Simulation summary

Formula	Space group	System	Method	Remark	ΔE_sub [eV]
HfZrSe2Te2	P2/m, No. 10	sulfur-on-tellurium substitution, sublattice concentration 1/8	r2SCAN+D3(BJ)	-	-1.3
Ti2NBr	P-6m2, No. 187	fluorine-on-nitrogen substitution, -1% biaxial strain in the (0001) plane (indexed on the ordered cell), 1 in 9	r²SCAN	-	-0.2
δ-hafnium nitride	-	sulfur-on-nitrogen substitution, sublattice concentration 1/16	WC	doubtful: it includes the strain energy of another functional's geometry	3.2
TaSi2 (tantalum disilicide)	P3_212, No. 153	aluminum-on-silicon substitution, sublattice concentration 1/18	GGA-PBE	doubtful: it includes the strain energy of another functional's geometry	0.1
CuIn2S4	I4_1/amd, No. 141	germanium-on-indium substitution, sublattice concentration 1/8	GGA-PBEsol	-	0.2
PbCdTe2	R-3m, No. 166	bismuth-on-tellurium substitution, sublattice concentration 1/14	GGA-PBEsol	-	1.1
In3Ga4AlP8	Pm	Ru substituting for Ga (site 2 of 4), 1 in 8	GGA-PBE	doubtful	1.5
MnCr2O4	I41md	Pd substituting for Cr, 1 in 8	LDA	-	3.9